DFT results

crystal	space group	functional	formation enthalpy [eV atom⁻¹]	experiment
orthorhombic ZrPo<sub>2</sub>Te<sub>3</sub>	Cmcm, orthorhombic	optB88-vdW	-0.45	-
beta-GaS	P6<sub>3</sub>/mmc, hexagonal	HSE06+D3	-0.77	formation enthalpy -194.1 kJ/mol (298 K)
La3Ti2Ge2Si2N11	P42bc	r2SCAN	-1.30	-
alpha-SnSe	Pnma, orthorhombic	r²SCAN+rVV10	-0.47	formation enthalpy -92 kJ/mol (298 K)
cubic In<sub>3</sub>S<sub>4</sub>	P-43m, cubic	r2SCAN	-0.61	-
orthorhombic CaZr<sub>2</sub>O<sub>2</sub>N<sub>2</sub>	Pnma, orthorhombic	rev-vdW-DF2	-2.54	-
LiAlTiSe4	P2/m	r2SCAN	-1.19	-
tetragonal CaOs<sub>2</sub>O<sub>6</sub>	P4<sub>2</sub>/mnm, tetragonal	r2SCAN	-1.64	-
HfCr6Ge5As	Pm	r2SCAN	-0.12	-
hexagonal Hf<sub>2</sub>ZrB<sub>4</sub>P	P-6m2, hexagonal	r2SCAN	-1.06	-
MnFe3Ge2	P21/m	r2SCAN	-0.01	-
hexagonal InTa<sub>2</sub>AsSe<sub>2</sub>	P-6m2, hexagonal	r²SCAN+rVV10	-0.73	-
rhombohedral Ba<sub>2</sub>SnWO<sub>6</sub>	R3, rhombohedral	r2SCAN	-2.51	-
InGaAs2	Pna21	r²SCAN+rVV10	-0.39	-
orthorhombic TaW<sub>2</sub>B	Pmmn, orthorhombic	r2SCAN	-0.44	-
monoclinic Pd<sub>5</sub>Au<sub>2</sub>O<sub>8</sub>	P2<sub>1</sub>/c, monoclinic	PBEsol	-0.36	-